Calculated properties

Crystal  Symmetry  Method  Result
BaYMn2O6  C2/m  r2SCAN+U  magnetic moment 0.7 μB/atom
PbCdMnF$_{6}$  P-31c  r2SCAN+U  electrons per atom (filled shells, Mn 3d) 5.1; band centre from the valence band top (filled shells, Mn 3d) -1.87 eV; electrons per atom (filled shells, F 2p) 5.7; band centre from the valence band top (filled shells, F 2p) -4.25 eV
Hf2NiAl8  P4/mmm  r2SCAN  bulk modulus 117 GPa
TiAuZn6  P4/mmm  r2SCAN  unscreened plasma energy of free electrons 4.93 eV; least unscreened plasma energy over polarisations 3.60 eV; lowest plasmon 13.61 eV; sunlight absorbed by an opaque piece 39 %; daylight through a 10 nm film 15 %; width of hyperbolic range 0.00 eV